DFT results

Calculations on TaI5 adsorbed on Si-terminated TaSi2(10-12) precovered with 3.9 N(CH3)2 per nm² (1.53 nm² cell) with RPBE//rev-vdW-DF2 (remark: a rough estimate, and no saddle) yield an energy barrier for the molecule to penetrate the adlayer, relative to the gas phase of 4.42 eV.
Calculations on H2 on Ru/Si-terminated RuSi(110) (CsCl type) with 15.4 F/nm² precoverage (periodic surface cell of 0.97 square nanometres) with r²SCAN+rVV10//rev-vdW-DF2 (remark: the layer has a lower arrangement that the search missed; the search may have missed a lower arrangement of the layer; may include a further rebuilding of the surface; the layer is metastable; a rough estimate, and no saddle) yield an energy barrier for the molecule to penetrate the adlayer, relative to the gas phase of 0.89 eV.
Calculations on adsorbed Co(CO)3(NO) on CoSi(100) (mixed Co/Si termination, Cl precoverage 6.8 nm⁻²) (periodic surface cell of 1.17 square nanometres) with rev-vdW-DF2 (remark: a rough estimate, and no saddle; the path's top lies elsewhere) yield an energy barrier for the molecule to penetrate the adlayer, relative to the gas phase of 0.81 eV.
Calculations on Al(C2H5)3 on Al/Sc-terminated Al3Sc(111) with 3.4 preadsorbed N(CH3)2 per nm² (periodic surface cell of 1.16 square nanometres) with optB88-vdW//rev-vdW-DF2 (remark: a rough estimate, and no saddle) yield an energy barrier for the molecule to penetrate the adlayer, relative to the gas phase of 0.27 eV.
With RPBE//rev-vdW-DF2, we obtain for SiH4 on F-precovered Rh(111) (11.9 F/nm²) (periodic surface cell of 1.01 square nanometres) (remark: a rough estimate, and no saddle) an energy barrier for the molecule to penetrate the adlayer, relative to the gas phase of 1.01 eV.
Calculations on Al(C2H5)3* on Al-terminated θ-CuAl2(001) with 8.2 Cl* per nm² already present (periodic surface cell of 1.46 square nanometres) with optB88-vdW//rev-vdW-DF2 (remark: a rough estimate, and no saddle) yield an energy barrier for the molecule to penetrate the adlayer, relative to the gas phase of 0.00 eV.
Calculations on SiH3N(CH3)2 adsorbed on Si-terminated NbSi2(10-12) precovered with 7.8 CH3 per nm² (1.53 nm² cell) with r²SCAN+rVV10//rev-vdW-DF2 (remark: may include a further rebuilding of the surface; a rough estimate, and no saddle; the path's top lies elsewhere) yield an energy barrier for the molecule to penetrate the adlayer, relative to the gas phase of 0.38 eV.
With rev-vdW-DF2, we obtain for TiBr4/Al3Ti(110) (Al termination, CH3 precoverage 7.1 nm⁻²) (periodic surface cell of 1.4 square nanometres) (remark: the layer has a lower arrangement that the search missed; the search may have missed a lower arrangement of the layer; the layer is metastable; a rough estimate, and no saddle) an energy barrier for the molecule to penetrate the adlayer, relative to the gas phase of 1.10 eV.
With RPBE//rev-vdW-DF2, we obtain for SiH3N(CH3)2 adsorbed on Ni/Si-terminated NiSi(111) precovered with 1.9 Me-amd per nm² (1.54 nm² cell, Me-amd: N,N'-dimethylacetamidinate) (remark: the search may have missed a lower arrangement of the layer; a rough estimate, and no saddle) an energy barrier for the molecule to penetrate the adlayer, relative to the gas phase of -0.04 eV.